| Compound | Case | Method | Strain energy per atom [meV/atom] | Applied uniaxial stress (σ > 0 for tension) [GPa] |
|---|---|---|---|---|
| stannite-type SnHgCu2S4 | -2% strain applied along the [110] axis | PBEsol | 1.926 | -1.468 |